DFT results

formula	case	functional	remark	E_sol (ref. free Co atom) [eV]
interstitial Co atom in organosilicate glass (SiCOH) with 25% CH₂ bridges	charge -1, Fermi level at mid-gap, mean over cells' lowest sites	HSE06 on r2SCAN geometries	not checked against measurements; the glass is a bond-switching model	0.53